First-principles data

When a (1 0 0) slab of MgCO3 (magnesium carbonate) (Pnma, no. 62) is calculated with band alignment in G0W0 (on r2SCAN's bands) (remark: about 0.6 eV less on a face of like energy), the ionisation energy by G0W0 at the most stable face is 9.66 eV and the electron affinity by G0W0 at the most stable face is 0.86 eV.
We ran band alignment in G0W0 (on r2SCAN's bands) on a (0001)-oriented C4 F1 Si4 surface (P-3m1, no. 164) and found that its ionisation energy by G0W0 at the most stable face is 8.28 eV and its electron affinity by G0W0 is 6.04 eV.
We ran band alignment in G0W0 (on r2SCAN's bands) on a (2 1 1)-oriented Al6 Ba4 O12 Te1 surface (I-43m, no. 217) (remark: from the mean of two faces 0.5 eV apart) and found that its ionisation energy by G0W0 at the most stable face is 6.24 eV and its electron affinity by G0W0 is 1.42 eV.
We ran band alignment in G0W0 (on r2SCAN's bands) on a (1 1 -2)-oriented Hf3 O8 Zr1 surface (P-1, no. 2) and found that its ionisation energy by G0W0 at the most stable face is 8.35 eV and its electron affinity by G0W0 at the most stable face is 2.34 eV.
We ran band alignment in G0W0 (on r2SCAN's bands) on a (0 0 1)-oriented Bi1 In3 S6 surface (C2/m, no. 12) and found that its ionisation energy by G0W0 at the most stable face is 7.12 eV and its electron affinity by G0W0 is 5.19 eV.
We ran band alignment in G0W0 (on r2SCAN's bands) on the (001) surface of Ba2Sr2O(O2)3 (P4/mmm) (remark: the crystal distorts in a learned potential) and found that its ionisation energy by G0W0 at the most stable face is 5.89 eV and its electron affinity by G0W0 is 1.66 eV.
When a (1 1 1)-oriented O4 Ra1 Zn3 surface (P2/c, no. 13) is calculated with band alignment in G0W0 (on r2SCAN's bands), the ionisation energy by G0W0 at the most stable face is 6.10 eV and the electron affinity by G0W0 is 2.55 eV.
We ran band alignment in G0W0 (on r2SCAN's bands) on the (0001) surface of CsScO2 (P63/mmc) and found that its ionisation energy by G0W0 at the most stable face is 2.79 eV and its electron affinity by G0W0 is -1.68 eV.
When a (1 1 -1)-oriented Ba2 O6 Sr1 Te1 surface (C2/m, no. 12) is calculated with band alignment in G0W0 (on r2SCAN's bands) (remark: from the mean of two faces 0.7 eV apart; about 1.3 eV less on a face of like energy), the ionisation energy by G0W0 at the most stable face is 6.25 eV and the electron affinity by G0W0 at the most stable face is 0.08 eV.
When a (0 0 1)-oriented Ba2 Cs3 O6 Ta1 surface (C2/m, no. 12) is calculated with band alignment in G0W0 (on r2SCAN's bands) (remark: about 1.5 eV more on a face of like energy), the ionisation energy by G0W0 at the most stable face is 2.89 eV and the electron affinity by G0W0 is -1.39 eV.
When the (0001) surface of Ba3V2O8 (R-3m) is calculated with G0W0 from r2SCAN, with the vacuum from r2SCAN, the ionisation energy by G0W0 at the most stable face is 5.87 eV and the electron affinity by G0W0 at the most stable face is -0.28 eV.
When the (010) surface of CsMgScS3 (Cmcm) is calculated with band alignment in G0W0 (on r2SCAN's bands), the ionisation energy by G0W0 at the most stable face is 4.49 eV and the electron affinity by G0W0 is 0.36 eV.